crystal, space group, functional, harmonic mean of the directional hole effective masses [m_e]
CuRbF6, #166, rSCAN, 4.930